Compound; Space group; Case; Method; Remark; Result
HfMo₃Se₂Te₆; P3m1; Sb dopant on a Te site (site 6 of 6), 1 out of 24; PET-OMat-S (machine-learned potential); doubtful: it includes the strain energy of another functional's geometry; substitutional energy 0.9 eV
AuCu₃In; Imma; (100) surface, 8.2 Å thin film; r²SCAN+SOC; -; computed bandgap energy 0.0 eV
Sr₄N₂BrI; R3̄m; neutral Sr monovacancy (site 1 of 2), 32-atom simulation cell; DFT-r2SCAN; -; "mean outward NN displacement Δr around the defect 0.236 Å; maximum host-atom displacement Δr_max 0.238 Å"
Ca₂YAg; P4mm; -; DFT-r2SCAN; -; computed bandgap energy 0.0 eV
SrZnOTe; Cmc2₁; (100) surface, 10.6 Å thin film; r²SCAN+rVV10; doubtful: it includes the strain energy of another functional's geometry; surface energy σ 0.6 J m⁻²
Sc₂SbO₂; I4/mmm; Ge dopant on a Sb site, 1 out of 5; DFT (LDA); -; average DOS within approximately ±0.4 eV of the Fermi level 0.174 states/eV per atom
AgNiO2; -; (100) film, about 10 Å thick (on the ordered crystal's own axes), with S for the outermost O; DFT-HSE06; -; magnetic moment per atom 0.2 Bohr magnetons per atom
MnAu₇; I4/mmm; -; PBEsol+DMFT; -; "highest long-lived on-site d-electron moment in the paramagnetic (PM) phase 3.901 μ_B; largest instantaneous d-electron local moment 3.970 μ_B"
La2RhPtZn4; Amm2; neutral La vacancy (13-fold site), 32-atom cell; vdW-DF2; -; average DOS within approximately ±0.4 eV of the Fermi level 0.497 states/eV per atom
Cs₂HgF₄; I4/mmm; (001) surface, 7.1 Å thin film; DFT-r2SCAN; -; electron affinity χ 2.4 eV
two-layer pseudowollastonite (CaSiO3); C2/c; Y substituting for Ca (site 2 of 2), 1 in 6; DFT-HSE06; -; "computed width of the largest electronic gap close to EF 6.126 eV; computed occupied-unoccupied gap 0.000 eV"
HMnOCl; Cmc2₁; Zn dopant on a Mn site, 1 out of 8; DD-RSH-CAM; -; "computed width of the largest electronic gap close to EF 6.079 eV; computed occupied-unoccupied gap 6.079 eV; total spin moment per cell 5 μ_B; largest on-site spin moment 4.528 μ_B"
Zr₄C₂SbS; P6̄m2; Sc dopant on a Zr site (site 1 of 2), 1 out of 16; r²SCAN+rVV10+SOC; -; substitutional energy -0.1 eV
MgZn3Te4; -; (11-20) film, about 11 Å thick, with S for the outermost Te; DFT-r2SCAN; -; IP 5.6 eV
TiRh2; Pnma; (100) surface, 10.5 Å film; r²SCAN-L; doubtful: it includes the strain energy of another functional's geometry; surface energy σ 2.4 J m⁻²
Ag2Cu5; I4/mmm; (101) surface, 8.2 Å film; vdW-DF2; -; average DOS within approximately ±0.2 eV of the Fermi level 0.284 states/eV per atom